{"compound": "cubic Laves phase YRh₂", "system": "r²SCAN geometry", "method": "DFT-PBEsol", "resistivity–mean free path product, constant-λ approximation [×10⁻¹⁶ Ω m²]": 16.6}
{"compound": "monoclinic (P21/c) HfO2 with Ca on 3.12% of the cation sites and compensating vacancies on 1.56% of the O sites", "system": "clamped to the polar phase's (001) plane at -3% biaxial strain, in its own lowest orientation, one quasi-random Hf31CaO63 cell", "method": "DFT (LDA)", "remark": "not checked against measurements", "pseudocubic lattice parameter, shortest axis [Å]": 4.831, "intermediate pseudocubic lattice parameter [Å]": 5.030, "max(apc, bpc, cpc) [Å]": 5.347}
{"compound": "gaseous NHMe⁻", "system": "singlet, anion of: methylaminyl radical", "method": "ωB97X-D3(BJ)", "CH₃ group charge (Hirshfeld) [e]": -0.31, "NH group charge (Hirshfeld) [e]": -0.69}
{"compound": "non-crystalline In-Zn oxide of metal composition In:Zn = 1:1", "system": "O atom (neighbours Zn at 2.14 Å (which has 4 O), In at 2.22 Å (5 O), In at 2.26 Å (6 O), In at 2.28 Å (6 O); 3.08 Å from the defect) at an O vacancy (charge +1; the missing O was bonded to 4 In; nearest metals In at 1.9 Å, In at 2.2 Å, In at 2.7 Å, In at 2.7 Å and Zn at 3.1 Å)", "method": "HSE06 on r²SCAN geometries", "remark": "a learned potential made the glass; it may ionize in a larger cell; this form is never the stable one in HSE06", "site-projected s spin magnetisation (PAW sphere) [electrons]": 0.006, "p component of the local spin magnetization in the PAW sphere [electrons]": 0.045}
{"compound": "CHCC(a) → CH(a) + C2(a) on the tungsten (110) surface", "method": "rev-vdW-DF2", "remark": "not checked against measurements", "ΔEr (each adsorbed species calculated separately) [eV]": -1.25}
{"compound": "amorphous InGaZnO₄ surface bearing 6.9 OH groups per nm²", "system": "reaction O-H* + HfCl4 → O-HfCl3* + HCl at a full inhibitor layer of butanethiol (bound by BuSH + OH* → C4H9S* + H2O; 5.2 per nm²), less one molecule per cell,, A = 1.16 nm², P = 10 Pa", "method": "transition-state theory on HSE06-D3(BJ)//r²SCAN+rVV10", "remark": "not checked against measurements; from a constrained structure, not a true saddle; one patch of a glass that a learned potential made; the slab has a lower form; the true top may be higher; with estimated vibrations", "Arrhenius Ea of the reaction from the adsorbed state at 250 °C [eV]": 0.66, "log10 of the forward rate constant from the adsorbed state (s⁻¹) at 250 °C": 6.8, "log10 of the probability of reaction per gas-surface collision at 250 °C": -2.1}
{"compound": "clean (111) surface of platinum", "system": "reaction HfCl4 → HfCl3* + Cl* at a full inhibitor layer of ethanol (bound by EtOH → C2H5O* + ½ H2; 4.2 per nm²), less one molecule per cell,, A = 1.67 nm², P = 10 Pa", "method": "transition-state theory on rev-vdW-DF2//r²SCAN+rVV10", "remark": "not checked against measurements; a lower path may exist; from a constrained structure, not a true saddle; the inhibitors move aside, over an unknown barrier; the product can fall back, so it assumes a further step that takes 1 s; with estimated vibrations", "log10 of the net turnover frequency in s⁻¹ at 150 °C, neglecting competing reactions": -7.7, "log10 of the net turnover frequency in s⁻¹ at 250 °C, neglecting competing reactions": -6.3, "log10 of the net turnover frequency in s⁻¹ at 350 °C, neglecting competing reactions": -6.9}
{"compound": "H_i defect in amorphous In-Ga-Zn oxide, cation ratio In:Ga:Zn = 3:1:1", "system": "mean of the samples", "method": "DD-PBE0", "remark": "a learned potential made the glass; not checked against measurements; some of its traps are shallow in r2SCAN, and may ionise in a larger cell", "defect level +1/-1 below EC (positive = below the CBM), with each charge state at its minimum-energy site [eV]": -0.43}
{"compound": "gaseous [(CuCl)2]⁻", "system": "doublet, rearranged, anion of: copper monochloride dimer", "method": "ωB97X-D3(BJ)", "least positive Hirshfeld spin population of any chlorine atom": 0.01, "highest Hirshfeld spin population among the chlorine atoms": 0.07}
{"compound": "gas-phase ion-pair formation e⁻ + ZnMe(SiCl3) → Zn(SiCl3)⁺ + CH3⁻ + e⁻", "method": "PBE0-D3(BJ)//ωB97X-D3(BJ)", "remark": "not checked against measurements", "thermodynamic energy threshold E_thr at 0 K [eV]": 10.27}
{"compound": "CH₃OH(ads) → CH₂OH(ads) + H(ads) on Ir(111) at a F precoverage of 3.9 nm⁻²", "system": "surface cell area 1.03 nm²", "method": "harmonic transition-state theory on optB88-vdW//rev-vdW-DF2", "remark": "the same calculation in rev-vdW-DF2 missed its lab check on clean surfaces' barriers", "log10 kf(200 °C) in s⁻¹": 4.1, "log10 kf(300 °C) in s⁻¹": 5.6, "log10 kf(400 °C) in s⁻¹": 6.6, "log10 of the reverse rate coefficient in s⁻¹ per surface site at 300 °C, for unit coverages of the reacting species": 5.6}
{"compound": "O2 on P's site in free-standing monolayer phosphorene", "method": "rev-vdW-DF2", "remark": "such values missed their lab check", "donor level (0/+1) above Ev [eV]": -0.27, "donor level (0/+1) below Ec [eV]": 1.05, "vacuum-referenced (+1/0) charge transition level [eV]": -5.42, "acceptor level (-1/0) above Ev [eV]": 0.81, "acceptor level (-1/0) below Ec [eV]": -0.03, "vacuum-referenced (0/-1) charge transition level [eV]": -4.34}
{"compound": "H-covered Ge(111)", "system": "reaction GeH3(g) + H* → GeH4(g) (abstraction by a radical) at a surface Ge atom, 1.25 nm² cell", "method": "transition-state theory on HSE06-D3(BJ)//r²SCAN+rVV10", "remark": "r2SCAN+rVV10 missed its lab check on barriers", "base-10 logarithm of the per-site rate (s⁻¹, per free site) of barrier crossing from the gas at 1 Torr and 300 °C": 4.0, "base-10 logarithm of the per-site rate (s⁻¹, per free site) of barrier crossing from the gas at 1 Torr and 400 °C": 4.1, "base-10 logarithm of the per-site rate (s⁻¹, per free site) of barrier crossing from the gas at 1 Torr and 500 °C": 4.1, "log k (base 10, s⁻¹) referenced to the adsorbed state, T = 300 °C": 11.7, "log k (base 10, s⁻¹) referenced to the adsorbed state, T = 400 °C": 11.9, "log k (base 10, s⁻¹) referenced to the adsorbed state, T = 500 °C": 12.1}
{"compound": "C at the Cu/SiO₂ coincidence phase boundary, (111) plane of Cu against the O-terminated (0001) plane of α-quartz SiO₂", "system": "one impurity atom per 0.66 nm², near-coincidence match of 4:1 surface cells, in-plane rotation 0°, misfit accommodated by straining SiO₂ 2.8% and 2.8%", "method": "RPBE", "remark": "the same calculation in r2SCAN missed its lab check; an idealized interface, with no sites tried inside the SiO2; a lower, rearranged form isn't counted; the fracture surfaces are metastable; the conductor would break within itself first; the bare oxygen-rich face may have a lower form", "Rice-Wang change in cleavage work per impurity atom (negative when embrittling), impurity left on the Cu side of the cleaved interface [eV]": -0.72}
{"compound": "gaseous SiMe3(OAc)", "system": "name: (acetato)trimethylsilane", "method": "ωB97M-V//ωB97X-D3(BJ)", "remark": "not checked against measurements; the ion is at best metastable", "EA_ad [eV]": -0.94, "anion VDE [eV]": 1.21}
{"compound": "rammelsbergite (NiAs2)", "space_group": "Pnnm", "system": "r2SCAN structure, axes c < a < b", "method": "LAK", "ballistic conductance per unit area across the (001) plane [×10¹⁵ S/m²]": 0.411, "ballistic conductance per unit area across the (100) plane [×10¹⁵ S/m²]": 0.345, "ballistic conductance per unit area across the (010) plane [×10¹⁵ S/m²]": 0.375, "ballistic conductance per unit area across the (110) plane [×10¹⁵ S/m²]": 0.366, "ballistic conductance per unit area across the (101) plane [×10¹⁵ S/m²]": 0.417, "ballistic conductance per unit area across the (011) plane [×10¹⁵ S/m²]": 0.409}